At the rev-vdW-DF2//r2SCAN+rVV10 level, the etch step *NbF3 + *F → NbF4(g) (the Nb is an adatom, and takes F from the terrace) on Nb(110) with a terrace F density of 0.8 per nm² (A = 1.23 nm² per surface cell) (remark: not checked against measurements) shows a ΔE_rxn before desorption of the products of 0.51 eV and a reaction energy to the adsorbed product in its most stable configuration found of -0.11 eV.